DFT results

[PBEsol] Ga5Y4Ge (No. 12), at the lattice parameters of Y4Si5Ge: near-Fermi-level density of states (DOS, window half-width ≈ 0.2 eV) = 0.804 states/eV per atom
[HSE06] ZnCa (No. 62): near-Fermi-level density of states (DOS, window half-width ≈ 0.2 eV) = 0.576 states/eV per atom
[WC] MgZrFeGe2 (C2/m): near-Fermi-level density of states (DOS, window half-width ≈ 0.2 eV) = 0.685 states/eV per atom
[WC] Sn2Ba (No. 191): near-Fermi-level density of states (DOS, window half-width ≈ 0.2 eV) = 0.525 states/eV per atom
[PBEsol] RhAgCuAl5 (P3m1): near-Fermi-level density of states (DOS, window half-width ≈ 0.2 eV) = 0.339 states/eV per atom
[PBEsol] Nb2Zr2B3 (No. 12), at the lattice parameters of Zr2Nb2C3: near-Fermi-level density of states (DOS, window half-width ≈ 0.2 eV) = 0.591 states/eV per atom
[N12] Al2AgS4 (No. 111), (001) plane strained biaxially by +1.5%, remaining dimensions unchanged: near-Fermi-level density of states (DOS, window half-width ≈ 0.2 eV) = 0.689 states/eV per atom, total energy per atom referenced to zero strain = 2.841 meV/atom, mean in-plane stress (negative in compression) = 1.593 GPa
[BLYP] Pd3RuGe2Si2 (No. 99), under biaxial strain of +1.5% in the (001) plane: near-Fermi-level density of states (DOS, window half-width ≈ 0.2 eV) = 0.231 states/eV per atom, spin polarization near the Fermi level = 21.10 %, largest atomic spin magnetic moment = 0.497 Bohr magnetons
[r2SCAN] PtCe (No. 63), +3.6% [100] uniaxial strain, lateral dimensions fixed: near-Fermi-level density of states (DOS, window half-width ≈ 0.2 eV) = 2.687 states/eV per atom, Fermi-surface average of vF = 1.532 10⁵ m/s, spin polarization near the Fermi level = 69.74 %, largest atomic spin magnetic moment = 0.811 Bohr magnetons
[r2SCAN] tetragonal CrB: near-Fermi-level density of states (DOS, window half-width ≈ 0.2 eV) = 0.497 states/eV per atom
[r2SCAN] ordered Pd4Te0.5S0.5 (No. 81), under +3% shear between [110] and [001]: near-Fermi-level density of states (DOS, window half-width ≈ 0.2 eV) = 0.460 states/eV per atom, total energy per atom referenced to zero strain = 1.775 meV/atom, shear component of the stress tensor = 1.158 GPa
[PBEsol] Nb3ScYC4 (No. 8), (001) plane strained biaxially by +2.4%, remaining dimensions unchanged: near-Fermi-level density of states (DOS, window half-width ≈ 0.2 eV) = 0.384 states/eV per atom, total energy per atom referenced to zero strain = 22.76 meV/atom, mean in-plane stress (negative in compression) = 10.80 GPa
[LAK] La5BiSe4 (I4/m): near-Fermi-level density of states (DOS, window half-width ≈ 0.2 eV) = 0.528 states/eV per atom
[PBEsol] BaBi2 (Fd-3m): near-Fermi-level density of states (DOS, window half-width ≈ 0.2 eV) = 0.609 states/eV per atom
[HLE17] Ni2CoMoSi5 (No. 44), under biaxial strain of +2% in the (100) plane: near-Fermi-level density of states (DOS, window half-width ≈ 0.2 eV) = 0.562 states/eV per atom
[PBEsol+D3(BJ)] Cu2AgI4 (No. 111), under biaxial strain of -1% in the (110) plane: near-Fermi-level density of states (DOS, window half-width ≈ 0.2 eV) = 0.806 states/eV per atom
[MS1] AuTi4AsN2 (No. 187): near-Fermi-level density of states (DOS, window half-width ≈ 0.2 eV) = 0.417 states/eV per atom
[HSE06] MgGeBi2 (P4/mmm) (remark: doubtful): near-Fermi-level density of states (DOS, window half-width ≈ 0.2 eV) = 0.417 states/eV per atom, Fermi-surface average of vF = 10.76 10⁵ m/s
[rVV10] P (No. 221): near-Fermi-level density of states (DOS, window half-width ≈ 0.2 eV) = 0.344 states/eV per atom, Fermi-surface average of vF = 15.17 10⁵ m/s
[r2SCAN+rVV10] PdNb3Ta2 (No. 65): near-Fermi-level density of states (DOS, window half-width ≈ 0.2 eV) = 0.875 states/eV per atom
[revTPSS] ZrV2N (Cmmm), at 5 GPa: near-Fermi-level density of states (DOS, window half-width ≈ 0.2 eV) = 0.970 states/eV per atom, Fermi-surface average of vF = 2.164 10⁵ m/s
[PBEsol] PtCa2 (No. 225): near-Fermi-level density of states (DOS, window half-width ≈ 0.2 eV) = 0.253 states/eV per atom, Fermi-surface average of vF = 4.417 10⁵ m/s
[PBEsol+SOC] CuCoIrTi (No. 216): near-Fermi-level density of states (DOS, window half-width ≈ 0.2 eV) = 1.187 states/eV per atom, largest atomic spin magnetic moment = 0.466 Bohr magnetons, largest absolute orbital contribution to an atom's magnetic moment = 0.036 Bohr magnetons
[vdW-DF2] AlCd4Hf5 (No. 123), under biaxial strain of +1.5% in the (001) plane: near-Fermi-level density of states (DOS, window half-width ≈ 0.2 eV) = 0.925 states/eV per atom